SiCl4 adsorbate on a bare m-ZrO2(-111) slab (coverage 0.75 × 10¹⁴ cm⁻², molecular state) was studied in r²SCAN+rVV10 (remark: at best metastable, as a reacted form is lower in r2SCAN+rVV10), where its surface distortion energy equals 0.99 eV, its adsorbate contribution to the deformation energy equals 2.32 eV, its interaction energy of adsorbate and substrate frozen in their adsorbed geometries equals -5.04 eV, its dispersion component of the adsorption energy from the nonlocal correlation functional equals -0.51 eV, its ΔZPE of adsorption equals 0.02 eV and its harmonic wavenumber of the highest-frequency adsorbate mode equals 822 cm-1.
AlMe2(OiPr) adsorbed on Si(100)-(2×1), with one H on each dimer atom (coverage 0.85 × 10¹⁴ cm⁻², molecular state) was studied in r²SCAN+rVV10 (remark: at best metastable, as a reacted form is lower in r2SCAN+rVV10), where its surface distortion energy equals 0.02 eV, its adsorbate contribution to the deformation energy equals 0.05 eV, its interaction energy of adsorbate and substrate frozen in their adsorbed geometries equals -0.62 eV and its dispersion component of the adsorption energy from the nonlocal correlation functional equals -0.37 eV.
Within r²SCAN+rVV10, BuSH adsorbed on dried amorphous SiO2, with strained, exposed Si and 1.4 free OH per nm² (coverage 0.69 × 10¹⁴ cm⁻², molecular state) (remark: one small patch, and a learned potential made the glass; the surface is metastable, as it has a lower form) is found to have a surface distortion energy of 0.80 eV, an adsorbate contribution to the deformation energy of 0.04 eV, an interaction energy of adsorbate and substrate frozen in their adsorbed geometries of -2.03 eV and a dispersion component of the adsorption energy from the nonlocal correlation functional of -0.41 eV.
Within r²SCAN+rVV10, AlEt3 adsorbed on amorphous HfO2 with 6.7 OH per nm² (coverage 0.84 per nm², intact) (remark: one small patch, and a learned potential made the glass) is found to have a surface distortion energy of 0.38 eV, an adsorbate contribution to the deformation energy of 0.49 eV, an interaction energy of adsorbate and substrate frozen in their adsorbed geometries of -2.87 eV and a dispersion component of the adsorption energy from the nonlocal correlation functional of -0.57 eV.
Within r²SCAN+rVV10, Sn(OtBu)4 adsorbed on bare Cu(111) (coverage 0.67 × 10¹⁴ cm⁻², molecular state) (remark: partly dissociated, with a bond stretched by over 18%; at best metastable, as a reacted form is lower in r2SCAN+rVV10) is found to have a surface distortion energy of 0.26 eV, an adsorbate contribution to the deformation energy of 3.67 eV, an interaction energy of adsorbate and substrate frozen in their adsorbed geometries of -6.17 eV and a dispersion component of the adsorption energy from the nonlocal correlation functional of -1.54 eV.
Within r²SCAN+rVV10, N,N'-diisopropylacetamidine adsorbed on hydroxylated α-Al2O3(0001), with 15.3 bridging OH per nm² (coverage 0.73 × 10¹⁴ cm⁻², molecular state) is found to have a surface distortion energy of 0.05 eV, an adsorbate contribution to the deformation energy of 0.07 eV, an interaction energy of adsorbate and substrate frozen in their adsorbed geometries of -1.02 eV and a dispersion component of the adsorption energy from the nonlocal correlation functional of -0.56 eV.
Within r²SCAN+rVV10, NO adsorbed on the clean Ir(111) surface (coverage 0.98 × 10¹⁴ cm⁻², molecular state) is found to have a surface distortion energy of 0.23 eV, an adsorbate contribution to the deformation energy of 0.16 eV, an interaction energy of adsorbate and substrate frozen in their adsorbed geometries of -2.53 eV, a dispersion component of the adsorption energy from the nonlocal correlation functional of -0.20 eV, a ΔZPE of adsorption of 0.07 eV and a harmonic wavenumber of the highest-frequency adsorbate mode of 1498 cm-1.
Within r²SCAN+rVV10, SF6 adsorbed on β-Si3N4(0001) with 6.0 OH and 6.0 NH per nm² (coverage 0.67 per nm², intact) (remark: the surface is metastable, as it has a lower form) is found to have a surface distortion energy of 0.00 eV, an adsorbate contribution to the deformation energy of 0.01 eV, an interaction energy of adsorbate and substrate frozen in their adsorbed geometries of -0.31 eV and a dispersion component of the adsorption energy from the nonlocal correlation functional of -0.23 eV.